Within HSE06, Ti3CuAl2 in P2/m, monoclinic is found to have a mean density of states in a window of roughly ±0.4 eV centred on EF of 0.678 states/eV per atom.
a (100)-oriented ordered CdS0.2Te0.8 surface in Imm2, orthorhombic (d_slab = 9.0 Å) was studied in PBEsol, where its specific surface energy equals 0.27 J m⁻².
a (110)-oriented Ta4W3Mo4 surface in C2/m, monoclinic (d_slab = 8.9 Å) was studied in HSE06, where its mean density of states in a window of roughly ±0.2 eV centred on EF equals 0.623 states/eV per atom.
The Pd(Co) defect in Sc2RuCo in P4/mmm, tetragonal (sublattice concentration 1/8) was studied in PBEsol, where its mean density of states in a window of roughly ±0.4 eV centred on EF equals 0.679 states/eV per atom.
Pb substituting for In in TiAl3-type Pd3In in I4/mmm (1 in 8) was studied in HSE06, where its substitutional energy equals 0.68 eV.
MgHfNiZn in F-43m, cubic was studied in HSE06 (remark: doubtful: it includes the strain energy of another functional's geometry), where its formation energy per atom equals -0.22 eV per atom.
Within r2SCAN, Ti substituting for V in K3VO8 in I-42m (1 in 4) is found to have a unit-cell edge length a of 6.725 Å, a lattice constant c of 7.611 Å, a mean dopant–neighbour distance over the 8 closest atoms of 1.989 Å and a change in average atomic volume of 0.907 %.
Ta3WMo in C2/m was studied in r2SCAN, where its mean density of states in a window of roughly ±0.2 eV centred on EF equals 0.743 states/eV per atom.
a (100)-oriented mixed-valence perovskite CsAuBr3 surface (d_slab = 11.5 Å) was studied in HSE06@PBE, where its ionization potential equals 6.71 eV.
The (001) surface of TiSiO4 in P-421m (11.4 Å film) was studied in TASK, where its ionization potential equals 5.16 eV.
Within LDA, Ca6AlFeO2 in Fm-3m, cubic (remark: doubtful) is found to have a net spin moment of 0.22 μB per atom.
Within optB86b-vdW, CaZrP2 in R3m (remark: doubtful: it includes the strain energy of another functional's geometry) is found to have a formation energy per atom of -1.27 eV per atom.
Co2PdNiTe6 in R3 was studied in r2SCAN (remark: doubtful: it relaxed to a cell whose proportions differ from the given one's by over 8%), where its mean density of states in a window of roughly ±0.4 eV centred on EF equals 0.606 states/eV per atom.
a (11-20)-oriented 3R-ScCuO2 surface (d_slab = 4.8 Å) was studied in r2SCAN+D3(BJ)-ATM, where its EA equals 1.75 eV.
The neutral B(i) defect in CrNi14Cu in P4/mmm, tetragonal (32 atoms per supercell, pure elements as reference) was studied in r2SCAN (remark: doubtful), where its formation energy E_f equals 0.07 eV.
Within r2SCAN, FeRhNi2 in P4/mmm, tetragonal is found to have a K0 of 218 GPa.